r²SCAN+rVV10 run on SiH2(NHtBu)2 adsorbed on Si(111), with one Cl on each top Si atom, coverage 0.65 per nm², intact finished: shortest non-bonded adsorbate H to surface Cl distance = 2.84 Å